Simulation summary

the aqueous reaction H2O2 + Si(OH)2(GeH3)2 → Si(OH)2(OOH)(GeH3) + GeH4, undissociated molecules at 1 mol/L in pure water, no explicit solvent / r2SCAN-D4/SMD//B3LYP-D4 (remark: checked against only a few measurements) / reaction Gibbs energy ΔrG at 25 °C: -87.8 kJ mol⁻¹
amorphous In-Zn mixed oxide with a molar In-to-Zn ratio of 2:1, O atom (neighbours In at 2.07 Å (which has 3 O), In at 2.09 Å (4 O), In at 2.20 Å (6 O); 2.14 Å from the defect) at an O vacancy (charge +1; the missing O was bonded to 2 In and 2 Zn; nearest metals In at 1.8 Å, Zn at 2.3 Å, Zn at 2.6 Å, In at 2.6 Å and Zn at 3.3 Å) / HSE06 on r2SCAN geometries (remark: not checked against measurements; a learned potential made the glass; it may ionize in a larger cell; this form is never the stable one in HSE06) / A_iso(¹⁷O): -71.0 MHz / ¹⁷O HFC tensor principal value of least magnitude: -54.0 MHz / ¹⁷O hyperfine principal value (intermediate in magnitude): -55.0 MHz / ¹⁷O hyperfine principal value (largest in magnitude): -104 MHz
one C atom on free-standing monolayer 1H-WS2 with one S vacancy in the upper face / HSE06-D3(BJ) on r2SCAN+rVV10 geometries (remark: r2SCAN+rVV10 missed the one such barrier measured; bonds of the sheet break open; only between two bound sites, not for getting free; partly strain, at r2SCAN+rVV10's lattice constant) / barrier to pass through the sheet from where it lands (from above): 5.29 eV / barrier to pass through the sheet from where it lands (from below): 0.95 eV
gaseous ReH2, name: rhenium dihydride / ωB97M-V without VV10//ωB97X-D3(BJ) (remark: a ground state's spin is unsure) / net dipole moment: 0.87 D